DFT results

Task: estimate the SevenNet-l3i5 (machine-learned potential) result for SrCaSnPbO6 (I-4, tetragonal) (remark: doubtful: the cell and its end members may not have kept one structure).
Answer: mixing energy relative to SrCaSn2O6 and SrCaPb2O6 in the I-42m structure 10.65 meV per atom